DFT results

Formula & Symmetry & Case & Theory & Vibrational energy ħω of O in the fixed host (lowest of three modes) [meV] & Vibrational energy ħω of O in the fixed host (middle of three modes) [meV] & Vibrational energy ħω of O in the fixed host (highest of three modes) [meV] \\
\hline
Ti2AlN & P63/mmc & interstitial O, most stable site, O next to 3 Al and 2 Ti & DFT (r2SCAN) & 48 & 58 & 58 \\